Calculated properties

At the r2SCAN with half a core hole level, an O atom (neighbours Ga at 1.82 Å (which has 4 O), Zn at 1.91 Å (4 O), Zn at 2.04 Å (4 O)) in amorphous ternary oxide containing gallium and zinc in a mole ratio of 1 to 1 (quenched, defect-free, sample ID 7, 1 eV broadening applied, energy calibrant: measured ZnO peak) (remark: such values missed their lab check; a learned potential made the glass) shows a X-ray absorption onset E_onset at the O K edge (0.25 Mb criterion) of 532.00 eV, an O K-edge XAS centroid (528–548 eV) of 538.83 eV, an E_peak (O K-edge XAS, peak 1 of 2) of 537.0 eV and a hν at the 2nd of 2 O K-edge absorption maxima of 544.2 eV.
At the r2SCAN with a full core hole level, an O atom (neighbours Ga at 1.83 Å (which has 4 O), Zn at 1.94 Å (4 O), In at 2.35 Å (6 O), In at 2.50 Å (6 O); 2.53 Å from the defect) at an O vacancy (charge +2; the missing O was bonded to 2 In and 1 Ga; nearest metals Ga at 2.3 Å, In at 2.5 Å, In at 2.6 Å, Zn at 2.9 Å and In at 3.1 Å) in amorphous oxide with a metal composition of In:Ga:Zn = 3:2:1 (broadening width 1 eV, energies corrected to reproduce the experimental peak in ZnO) (remark: such values missed their lab check; a learned potential made the glass) shows a X-ray absorption onset E_onset at the O K edge (0.25 Mb criterion) of 532.01 eV, an O K-edge XAS centroid (528–548 eV) of 538.39 eV, an E_peak (O K-edge XAS, peak 1 of 2) of 534.0 eV and a hν at the 2nd of 2 O K-edge absorption maxima of 546.4 eV.
According to r2SCAN with half a core hole, an O atom (neighbours In at 2.12 Å (which has 5 O), In at 2.12 Å (6 O), In at 2.18 Å (6 O), Zn at 2.32 Å (5 O)) in amorphous In-Zn oxide (In:Zn = 5:1) (defect-free, quenched sample 7, 1 eV broadening, energy scale calibrated to ZnO's measured peak) (remark: such values missed their lab check; a learned potential made the glass) has a X-ray absorption onset E_onset at the O K edge (0.25 Mb criterion) of 531.37 eV, an O K-edge XAS centroid (528–548 eV) of 538.37 eV, an E_peak (O K-edge XAS, peak 1 of 4) of 533.9 eV, a hν at the 2nd of 4 O K-edge absorption maxima of 538.5 eV, an energy of the 3rd of 4 absorption maxima at the oxygen K edge of 540.6 eV and an O K-edge XANES peak energy (peak 4 of 4) of 545.3 eV.
At the LAK with a full core hole on r2SCAN geometries level, an O atom (of a hydroxyl; neighbours In at 2.09 Å (which has 5 O), In at 2.28 Å (6 O), In at 2.41 Å (6 O); H at 0.972 Å; 0.97 Å from the defect) at interstitial H (charge +1; as a hydroxyl; nearest metals In at 2.5 Å, In at 2.5 Å, In at 2.8 Å, In at 3.0 Å and In at 3.3 Å) in amorphous oxide with a metal composition of In:Ga:Zn = 4:1:1 (broadening width 1 eV, energies corrected to reproduce the experimental peak in ZnO) (remark: such values missed their lab check; a learned potential made the glass) shows a X-ray absorption onset E_onset at the O K edge (0.25 Mb criterion) of 533.15 eV, an O K-edge XAS centroid (528–548 eV) of 539.29 eV, an E_peak (O K-edge XAS, peak 1 of 2) of 535.6 eV and a hν at the 2nd of 2 O K-edge absorption maxima of 540.8 eV.
At the r2SCAN with a full core hole level, an O atom (neighbours Ga at 1.84 Å (which has 4 O), Zn at 1.92 Å (4 O), In at 2.26 Å (5 O)) in amorphous oxide with a metal composition of In:Ga:Zn = 1:4:1 (quenched, defect-free, sample ID 5, 1 eV broadening applied, energy calibrant: measured ZnO peak) (remark: such values missed their lab check; a learned potential made the glass) shows a X-ray absorption onset E_onset at the O K edge (0.25 Mb criterion) of 532.02 eV, an O K-edge XAS centroid (528–548 eV) of 538.44 eV, an E_peak (O K-edge XAS, peak 1 of 4) of 533.8 eV, a hν at the 2nd of 4 O K-edge absorption maxima of 537.0 eV, an energy of the 3rd of 4 absorption maxima at the oxygen K edge of 540.2 eV and an O K-edge XANES peak energy (peak 4 of 4) of 543.6 eV.
According to r2SCAN with a full core hole, an O atom (neighbours Ga at 1.85 Å (which has 4 O), Ga at 1.92 Å (4 O), Ga at 1.99 Å (4 O); 2.22 Å from the defect) at an O vacancy (charge +2; the missing O was bonded to 4 Ga; nearest metals Ga at 1.9 Å, Ga at 2.1 Å, Ga at 2.2 Å, Ga at 2.4 Å and Ga at 3.6 Å) in amorphous ternary oxide containing gallium and zinc in a mole ratio of 5 to 1 (broadening width 1 eV, energies corrected to reproduce the experimental peak in ZnO) (remark: such values missed their lab check; a learned potential made the glass) has a X-ray absorption onset E_onset at the O K edge (0.25 Mb criterion) of 532.73 eV, an O K-edge XAS centroid (528–548 eV) of 538.56 eV, an E_peak (O K-edge XAS, peak 1 of 2) of 534.0 eV and a hν at the 2nd of 2 O K-edge absorption maxima of 537.6 eV.
According to r2SCAN with half a core hole, an O atom (neighbours Zn at 1.90 Å (which has 4 O), Zn at 2.01 Å (4 O), Zn at 2.02 Å (4 O), In at 2.08 Å (5 O); 2.39 Å from the defect) at an O vacancy (charge +2; the missing O was bonded to 2 In and 2 Zn; nearest metals Zn at 2.1 Å, Zn at 2.5 Å, In at 2.5 Å, Zn at 2.9 Å and In at 2.9 Å) in amorphous ternary oxide containing indium and zinc in a mole ratio of 1 to 3 (broadening width 1 eV, energies corrected to reproduce the experimental peak in ZnO) (remark: such values missed their lab check; a learned potential made the glass; includes a lasting rearrangement of the glass) has a X-ray absorption onset E_onset at the O K edge (0.25 Mb criterion) of 531.66 eV, an O K-edge XAS centroid (528–548 eV) of 538.98 eV, an E_peak (O K-edge XAS, peak 1 of 3) of 533.2 eV, a hν at the 2nd of 3 O K-edge absorption maxima of 538.1 eV and an energy of the 3rd of 3 absorption maxima at the oxygen K edge of 543.6 eV.
At the r2SCAN with a full core hole level, an O atom (of a hydroxyl; neighbours Ga at 1.87 Å (which has 5 O), Ga at 1.98 Å (5 O); H at 0.980 Å; 0.98 Å from the defect) at interstitial H (charge +1; as a hydroxyl; nearest metals Ga at 2.4 Å, Zn at 2.5 Å, Ga at 2.6 Å, Ga at 3.0 Å and Ga at 3.1 Å) in amorphous ternary oxide containing gallium and zinc in a mole ratio of 2 to 1 (broadening width 1 eV, energies corrected to reproduce the experimental peak in ZnO) (remark: such values missed their lab check; a learned potential made the glass) shows a X-ray absorption onset E_onset at the O K edge (0.25 Mb criterion) of 534.00 eV, an O K-edge XAS centroid (528–548 eV) of 540.04 eV, an E_peak (O K-edge XAS, peak 1 of 4) of 535.3 eV, a hν at the 2nd of 4 O K-edge absorption maxima of 536.7 eV, an energy of the 3rd of 4 absorption maxima at the oxygen K edge of 540.2 eV and an O K-edge XANES peak energy (peak 4 of 4) of 545.5 eV.
At the r2SCAN with a full core hole level, the O atom (of those within 4 Å) whose 1s level changes most at an O vacancy (charge +2) in amorphous InGaZnO4 of low density (4.75 g/cm³) (remark: such values missed their lab check; a learned potential made the glass; some sites aren't minima in HSE06; some sites include a lasting rearrangement of the glass) shows a mean of 36 site-resolved O K-edge NEXAFS onsets (threshold of 0.25 Mb, spectra broadened by 1 eV and calibrated to the experimental peak of ZnO) of 531.69 eV, an O K-edge XANES onset energy (minimum across 36 sites, 0.25 Mb cross-section criterion, 1 eV broadening, energy scale aligned with the measured ZnO peak) of 529.89 eV, a highest O K-edge XAS onset energy among 36 sites (at a cross section of 0.25 Mb, broadened by 1 eV, aligned to the experimental ZnO peak) of 532.42 eV, a 1σ width of the distribution of O K-edge absorption onset energies over 36 sites of 0.60 eV, a mean E_onset at the O K edge (3 sites bonded to 2 Ga + 1 Zn, threshold 0.25 Mb, broadening 1 eV, calibrated to expt. ZnO peak) of 532.03 eV and a mean E_onset at the O K edge (5 sites bonded to 2 In + 1 Ga, threshold 0.25 Mb, broadening 1 eV, calibrated to expt. ZnO peak) of 531.23 eV.
According to r2SCAN with a full core hole, an O atom (neighbours Ga at 1.88 Å (which has 4 O), Ga at 1.88 Å (5 O), In at 2.20 Å (5 O); 2.26 Å from the defect) at an O vacancy (charge +2; the missing O was bonded to 2 In and 2 Ga; nearest metals In at 2.0 Å, Ga at 2.3 Å, Ga at 2.4 Å, In at 2.5 Å and In at 3.5 Å) in amorphous In-Ga oxide (In:Ga = 1:2) (1 eV broadening, energy scale calibrated to ZnO's measured peak) (remark: such values missed their lab check; a learned potential made the glass) has a X-ray absorption onset E_onset at the O K edge (0.25 Mb criterion) of 532.16 eV, an O K-edge XAS centroid (528–548 eV) of 538.99 eV, an E_peak (O K-edge XAS, peak 1 of 4) of 534.2 eV, a hν at the 2nd of 4 O K-edge absorption maxima of 535.9 eV, an energy of the 3rd of 4 absorption maxima at the oxygen K edge of 538.9 eV and an O K-edge XANES peak energy (peak 4 of 4) of 544.9 eV.
According to r2SCAN with a full core hole, an O atom (neighbours Ga at 1.86 Å (which has 4 O), Zn at 1.97 Å (4 O), Zn at 2.10 Å (4 O), In at 2.39 Å (6 O)) in amorphous oxide with a metal composition of In:Ga:Zn = 1:1:2 (quenched, defect-free, sample ID 7, 1 eV broadening applied, energy calibrant: measured ZnO peak) (remark: such values missed their lab check; a learned potential made the glass) has a X-ray absorption onset E_onset at the O K edge (0.25 Mb criterion) of 532.70 eV, an O K-edge XAS centroid (528–548 eV) of 538.40 eV, an E_peak (O K-edge XAS, peak 1 of 2) of 534.4 eV and a hν at the 2nd of 2 O K-edge absorption maxima of 546.1 eV.
According to LAK with a full core hole on r2SCAN geometries, an O atom (neighbours Ga at 1.90 Å (which has 4 O), In at 2.15 Å (5 O), In at 2.17 Å (5 O)) in amorphous oxide with a metal composition of In:Ga:Zn = 10:1:1 (quenched, defect-free, sample ID 7, 1 eV broadening applied, energy calibrant: measured ZnO peak) (remark: such values missed their lab check; a learned potential made the glass) has a X-ray absorption onset E_onset at the O K edge (0.25 Mb criterion) of 531.40 eV, an O K-edge XAS centroid (528–548 eV) of 538.23 eV, an E_peak (O K-edge XAS, peak 1 of 3) of 533.1 eV, a hν at the 2nd of 3 O K-edge absorption maxima of 537.3 eV and an energy of the 3rd of 3 absorption maxima at the oxygen K edge of 546.0 eV.